First-principles data

With DFT (r2SCAN), we obtain for RbLiCeO3 [Cmcm] a bulk modulus of 59 GPa.
Calculations on ordered Sn0.1Ge0.9 [P21] with DFT (r2SCAN) yield a density of 5.34 g/cm³, an energy above competing phases of 29 meV/atom and a cohesive energy of 3.78 eV/atom.
Calculations on Cm2MoO6 [P2/c] with r2SCAN+U yield a largest atomic moment of 6.46 μB, a magnetisation of 0.00 T and a lead of parallel spins over the best other order of -12 meV per magnetic atom.
With DFT (r2SCAN), we obtain for Bi1 C3 Ti4 [P63/mmc] a share of the equilibrium shape on its main form of face of 67 % and an elongation of the equilibrium shape of 1.